Q: What does PBE0-D3(BJ) on r2SCAN+rVV10 geometries give for one NO molecule in SiO₂ (amorphous, densified) (remark: not checked against measurements; the glass is a bond-switching model; the search can miss sites where the gas takes an electron or reacts)?
A: The incorporation energy at the lowest-energy site (relative to the isolated gas species, negative if bound, median of 5 supercells) is -0.02 eV.